Calculated properties

1. orthorhombic C2SbSc4 (Cmcm): r2SCAN DOS(EF) (with SOC) 0.32 per eV per atom
2. Pd3AgB (Pm-3m): r2SCAN ε″ (interband, 3 eV) 7.6, ε″ (interband, 5 eV) 4.0